Computed values

* wurtzite gallium nitride, P substituting for N adjacent to Mg substituting for Ga, charge 0, spin 1/2, about C3v symmetry, nucleus: N with 4 Ga at 1.95 to 1.96 Å, 3.26 Å from the atom with the most spin, mean of 3 alike: hybrid DFT (HSE06) ¹⁴N A-tensor eigenvalue of smallest magnitude 2.64 MHz, ¹⁴N A-tensor eigenvalue of intermediate magnitude 2.69 MHz, largest-magnitude principal value of the ¹⁴N hyperfine tensor 10.2 MHz, core-polarization correction to the ¹⁴N Fermi-contact hyperfine coupling -2.47 MHz
* wurtzite aluminum nitride (space group P6_3mc, hexagonal), vacant Al site adjacent to Y substituting for Al, charge 0, spin 3/2, about Cs symmetry, nucleus: N with 3 Al at 1.87 to 1.90 Å and 1 Y at 2.61 Å, 3.46 Å from the atom with the most spin: hybrid DFT (HSE06) ¹⁴N A-tensor eigenvalue of smallest magnitude 2.22 MHz, ¹⁴N A-tensor eigenvalue of intermediate magnitude 2.38 MHz, largest-magnitude principal value of the ¹⁴N hyperfine tensor 11.6 MHz, core-polarization correction to the ¹⁴N Fermi-contact hyperfine coupling -3.18 MHz